Crystal & Symmetry & System & Method & Remark & Defect formation energy with E$_{F}$ halfway between the VBM and CBM [eV] & Ground-state defect charge for E$_{F}$ − E$_{V}$ = E$_{g}$/2 [e] \\
\hline
monoclinic ZrO2 & P21/c & interstitial Pt, with the pure elements as reservoirs & rev-vdW-DF2 with HSE06 band edges & a lower state may be missing; not checked against measurements & 3.69 & 2 \\